optB88-vdW gives cubic Sc3MgO (Pm-3m) a formation energy of -1.40 eV per atom. PET-OMat-S (machine-learned potential) predicts that tetragonal HgMg2O3 (P4/nmm) has a volume of 12.0 Å³ per atom.